Simulation summary

r²SCAN with HSE06 band edges gives Al vacancy in Ca3Al3NbSi2O14 in P321 (remark: further charges may be stable) a (+3/+1) level relative to the valence band maximum of 1.04 eV, a (+3/+1) level's depth below the conduction band minimum of 4.55 eV, a (+1/-2) level relative to the valence band maximum of 2.00 eV, a (+1/-2) level's depth below the conduction band minimum of 3.59 eV, a (-2/-3) level relative to the valence band maximum of 2.14 eV and a (-2/-3) level's depth below the conduction band minimum of 3.45 eV.

r²SCAN+rVV10 with HSE06 band edges gives a missing O atom (V_{O}) in C₉H₈O₄S in P1̄ (site 2i at 0.24 0.61 0.89, in equilibrium with the phases into which the crystal would decompose) a defect formation energy ΔHD,q (q = 0, EF = EV) of 0.91 eV and a defect formation energy ΔHD,q (q = -1, EF = EV) of 3.94 eV.

r²SCAN with HSE06 band edges predicts that a missing O atom (V_{O}) in Ca₄LaO(BO₃)₃ in Cm (site 2a at 0.17 0 0.08) has an emission linewidth at room temperature for electron capture by the +2 charge state of 0.64 eV.

DFT-HSE06 predicts that the (10-1) surface of LiBa2ReN4 in P21/m (ending in Ba over Li, from the bulk band edges) has a valence band maximum below the vacuum level of 3.2 eV.